Calculated properties

compound	symmetry	system	method	remark	result
clean Ru(0001) surface	-	band of the antisymmetric N-C stretch of CH3 bonded to N (mixed with the rock of CH3 bonded to N; one mode per cell) at the reacting site before the step SiMe3* → SiMe2* + Me* (earlier: SiMe3(NMe2) dissociates at its bond to NMe2), 1.0 nm² cell	DFT (PBEsol)	-	mean length of the stretching bonds 1.456 Å
clean (10-10) surface of GaN	-	C atom (in C4H13N2Si; bonded to 3 H and N; C-N 1.45 Å; one of 2 alike) of reacted SiH(NMe2)3 (split into C4H13N2Si (on Ga and N) and C2H6N (on Ga)), coverage 1.01 per nm²	PBEsol ΔSCF on r2SCAN+rVV10 geometries	not checked against measurements; other products may be lower	core-level C 1s binding-energy shift (relative to C bonded to 3 H and N in gaseous SiH(NMe2)3) -0.47 eV
clean Pd(111) surface	-	C atom (bonded to 2 H, O and C) of intact adsorbed EtOH, coverage 0.95 per nm²	r2SCAN ΔSCF on r2SCAN+rVV10 geometries	not checked against measurements	core-level C 1s binding-energy shift (relative to C bonded to 2 H, O and C in gaseous EtOH, after adding the adsorbate-free surface's work function) -1.14 eV; initial-state part of the C 1s shift (relative to C bonded to 2 H, O and C in gaseous EtOH, after adding the adsorbate-free surface's work function) 1.28 eV; final-state (screening) part of the C 1s shift (relative to C bonded to 2 H, O and C in gaseous EtOH, after adding the adsorbate-free surface's work function) -2.42 eV
gaseous CoCp(CO)(CNMe)	-	name: carbonyl(cyclopentadienyl)(methyl isocyanide)cobalt	binary-encounter-Bethe (BEB) theory on G0W0 levels//ωB97X-D3(BJ)	not checked against measurements	total electron-impact ionization cross section at 8 eV 0.398 Å²; total electron-impact ionization cross section at 10 eV 1.28 Å²; total electron-impact ionization cross section at 12 eV 2.33 Å²; total electron-impact ionization cross section at 15 eV 4.67 Å²; total electron-impact ionization cross section at 20 eV 9.73 Å²; total electron-impact ionization cross section at 30 eV 17.6 Å²
ZnTe (F-43m) with Na on 3.12% of the Zn sites (5.6×10²⁰ cm⁻³)	-	periodic array of neutral dopants, at the undoped r2SCAN+rVV10 lattice, no spin-orbit coupling	r2SCAN meta-GGA	the same calculation in HSE06 missed its lab check	theoretical change in the band gap (undoped host with as many holes in jellium) 0.010 eV; rise of the absorption edge (undoped host with as many holes in jellium) 0.300 eV; optical effective mass (undoped host with as many holes in jellium) 0.525 m_e; unscreened plasma energy (undoped host with as many holes in jellium) 1.21 eV
cubic cobalt	No. 225	B-steps, running along a close-packed direction with triangular microfacets, on the (111) surface, unreconstructed, one layer high, from the vicinal (775) surface with terraces 13.4 Å wide	LDA on rescaled PBEsol geometries	such dipoles came out smaller than the few measured ones	step dipole moment per period (positive if it lowers the work function) 0.208 D
diamond cubic Si	Fd-3m	N on Si's site next to Se on Si's site, charge 0, spin 1/2, about C3v symmetry	PBEsol on HSE06 geometries	the cell is far too small for this state; sensitive to the k-mesh	net spin on all the N atoms 0.02 electrons; net spin on all the Se atoms 0.03 electrons; net spin on all the Si atoms 0.95 electrons
MeOH adsorbed on amorphous Si3N4 with 4.3 F and 4.3 NH per nm²	-	coverage 0.86 per nm², intact	ωB97M-V//r2SCAN+rVV10	not checked against measurements; one small patch, and a learned potential made the glass; the surface is metastable, as it has a lower form	adsorption energy (negative if bound) -0.65 eV